Simulation summary

| crystal | space group | theory | product of resistivity and electron mean free path in the ab plane [10⁻¹⁶ Ω m²] | ρλ along the c-axis [10⁻¹⁶ Ω m²] |
|---|---|---|---|---|
| tetragonal LuRuZn2 | I4/mmm, #139 | r²SCAN | 12.27 | 14.44 |